We ran PET-OMAD-S (machine-learned potential) on SiSb2Te4 (R3m, No. 160) (R3m order with 30% unlike pairs) (remark: doubtful: it includes the strain energy of another functional's geometry) and found that its E_f is 0.0 eV per atom.
When Cr2InC (P63/mmc) is calculated with r²SCAN (remark: doubtful: the run may have ended in a false, metastable or unconverged electronic or spin state), the E_f is 0.1 eV per atom.
We ran r²SCAN on InGeO3 (P-31m, No. 162) and found that its E_f is -1.7 eV per atom.
We ran vdW-DF3-opt2 on Hf2Pt2SSe7 (P3m1, No. 156) (remark: doubtful: it includes the strain energy of another functional's geometry) and found that its E_f is -0.9 eV per atom.
When Zr2Ta2NbCo (C2/m, No. 12) is calculated with PBEsol, the E_f is -0.1 eV per atom.
We ran PBEsol on Pb2SnTiO6 (Fm-3m, No. 225) and found that its E_f is -1.9 eV per atom.
When In5SbAs4 (I4/mmm) is calculated with HSE06 (remark: doubtful: it includes the strain energy of another functional's geometry), the E_f is 0.0 eV per atom.
We ran RPA@r²SCAN on BaZn2O3 (Immm, No. 71) and found that its E_f is -2.1 eV per atom.
We ran LDA on LaTaN2O (P4mm, No. 99) and found that its E_f is -2.3 eV per atom.
When Ni4TiSi3 (Cmm2) is calculated with HSE06, the E_f is -0.4 eV per atom.
We ran MACE-MPA-0 (machine-learned potential) on In3AlNSb3 (P3m1, No. 156) and found that its E_f is 0.1 eV per atom.
We ran MACE-MPA-0 (machine-learned potential) on Hf6VSb2 (P-62m, No. 189) and found that its E_f is -0.3 eV per atom.
When NiSn4 (P3_121, No. 152) is calculated with rev-vdW-DF2 (remark: doubtful: it includes the strain energy of another functional's geometry), the E_f is -0.1 eV per atom.
When MgBeGe2P4 (I-4, No. 82) is calculated with PET-OMat-S (machine-learned potential), the E_f is -0.3 eV per atom.
We ran PBEsol on Sr8RuRhO12 (R-3, No. 148) and found that its E_f is -2.4 eV per atom.
We ran vdW-DF on Li5HF4 (R-3m, No. 166) (remark: doubtful: it includes the strain energy of another functional's geometry) and found that its E_f is -2.7 eV per atom.